Computed values

Crystal & Symmetry & Method & Elastic modulus c$_{11}$ [GPa] & Elastic modulus c$_{12}$ [GPa] & Elastic modulus c$_{13}$ [GPa] & Elastic modulus c$_{33}$ [GPa] & Elastic modulus c$_{44}$ [GPa] & Elastic modulus c$_{66}$ [GPa] \\
\hline
Ba2YFe3O8 & P4/mmm & r²SCAN+U & 254 & 157 & 83.7 & 186 & 69.6 & 135 \\